Task: estimate the DFT (r2SCAN) result for H at an interstitial site adjacent to a N interstitial (Hᵢ–Nᵢ) in gallium nitride GaN (charge 0, C1 symmetry).
Answer: length of the defect's H-N bond 1.025 angstrom, H...N separation between the hydrogen of the defect and the closest acceptor it points towards 2.106 angstrom, N-N bond distance at the defect site 1.439 angstrom and net spin magnetic moment 0 μ_B